Calculated properties

Q: What does HSE06 hybrid DFT give for the vacancy-tungsten pair (V(In)–W(In)) in indium gallium zinc oxide (#10) (Ga and Zn ordered in rows, charge -1, spin 1/2, on the In site with 6 O at a mean 2.19 Å and the In site with 6 O at a mean 2.19 Å, about C1 symmetry, nucleus: In with 6 O at 2.15 to 2.25 Å, 3.35 Å from the atom with the most spin) (remark: sensitive to the k-mesh)?
A: The quadrupole coupling eQVzz/h of ¹¹⁵In is 153 MHz, the field-gradient asymmetry η is 0.40, the net spin on the atom (in its Voronoi cell) is 0.015 electrons, the net s spin on the atom (in its PAW sphere) is 0.013 electrons, the net p spin on the atom (in its PAW sphere) is 0.004 electrons and the net d spin on the atom (in its PAW sphere) is 0.001 electrons.

Task: estimate the HSE06 hybrid DFT result for the molybdenum-aluminum pair (Mo(In)–Al(In)) in bixbyite indium sesquioxide (#206) (charge +2, spin 1/2, on the In site with 6 O at a mean 2.18 Å and the In site with 6 O at a mean 2.19 Å, about C1 symmetry, nucleus: In with 6 O at 2.15 to 2.42 Å, 3.43 Å from the atom with the most spin).
Answer: quadrupole coupling eQVzz/h of ¹¹⁵In 217 MHz, field-gradient asymmetry η 0.36, net spin on the atom (in its Voronoi cell) 0.002 electrons, net s spin on the atom (in its PAW sphere) 0.002 electrons and net p spin on the atom (in its PAW sphere) 0.001 electrons

Q: What does HSE06 hybrid DFT give for a substitutional indium impurity at the hafnium site (In(Hf)) in polar orthorhombic hafnium dioxide (#29) (charge +1, spin 1, about C1 symmetry, nucleus: In with 7 O at 2.06 to 2.44 Å, part of the defect, 2.33 Å from the atom with the most spin) (remark: a lower, rearranged state exists; the electron may be partly the host's own)?
A: The quadrupole coupling eQVzz/h of ¹¹⁵In is -185 MHz, the field-gradient asymmetry η is 0.89, the net spin on the atom (in its Voronoi cell) is -0.002 electrons, the net s spin on the atom (in its PAW sphere) is -0.007 electrons, the net p spin on the atom (in its PAW sphere) is -0.004 electrons and the net d spin on the atom (in its PAW sphere) is 0.005 electrons.